r²SCAN+rVV10 run on NH₂/H-terminated AlN(10-10) (one NH₂ on each top-layer Al, one H on each top-layer N), Al atom (in AlClH2N; bonded to N and Cl, and to 2 N of the surface) of the adsorbed product of the step N-AlMeCl* + NH3 → N-AlCl(NH2)* + CH4 (earlier: AlMe2Cl monomer binds at N-H and loses Me as CH4), coverage 1.08 per nm² (remark: the product may have lower forms) finished: bond length Al-N = 1.81 Å, bond length Al-Cl = 2.19 Å, shortest bond length Al-N (to the surface) = 1.89 Å, longest bond length Al-N (to the surface) = 1.92 Å, height above the adsorbate-free surface's top heavy atom = 0.1 Å